Simulation summary

At the PBEsol level, Co segregated at the fcc Rh Σ5 (210)[001] symmetric tilt GB (solute coverage 1.24 atoms/nm²) (remark: the same calculation in r2SCAN missed its lab check) shows a segregation energy from its most stable site in bulk Rh (negative if bound) (most stable site) of -0.27 eV.